Calculated properties

crystal & system & functional & remark & result \\
\hline
clean Si(001)-(2×1) apart from the reaction site & reaction SiHCl* → SiCl* + H* (decomposition of an adsorbed fragment; the group's H moves to a surface Si atom that is two bonds from its site) bridging the two atoms of one dimer (Si and Si), surface supercell of 2.36 nm² & HSE06-D3(BJ)//r²SCAN+rVV10 & r2SCAN+rVV10 missed its lab check on barriers; the path was followed in a higher electronic state & E$_{act}$ 1.13 eV; reverse barrier 1.13 eV \\
methylated amorphous SiO$_{2}$ with 2.8 × 10¹⁴ Si-CH$_{3}$/cm² and 1.4 × 10¹⁴ OH/cm² (SiOCH model) & reaction Ru(tmm)(CO)3 → Ru(tmm)(CO)2* + CO (Ru(tmm)(CO)3 = tricarbonyl(trimethylenemethane)ruthenium), supercell area of 1.45 nm² & HSE06-D3(BJ)//r²SCAN+rVV10 & r2SCAN+rVV10 missed its lab check on barriers; one patch of a glass that a learned potential made; the slab may have a lower form & activation barrier relative to the adsorbed state 1.85 eV; transition-state level, with the zero of energy at the separated reactants 1.16 eV \\